trigonal O6 Sn2 Zr1 [No. 162] / HSE / mean electron mass 0.39 m_e
Bi2OSe2 [Cmc21] / revTPSS / mean electron mass 0.31 m_e
rhombohedral Cs1 K1 O1 [No. 160] / GGA-PBEsol / mean electron mass 0.38 m_e
monoclinic Mo2 Se3 Te5 W2 [No. 6] / DFT-LDA / mean electron mass 0.75 m_e
HfZrRh2As2 [R3m] / WC / mean electron mass 0.34 m_e
rhombohedral Al2 B1 Ga1 N4 [No. 160] / r²SCAN / mean electron mass 0.40 m_e
LiK2BiI6 [R3] / GGA-PBEsol / mean electron mass 0.66 m_e
orthorhombic Mo1 N3 Sc1 [No. 26] / r²SCAN+SOC / mean electron mass 0.79 m_e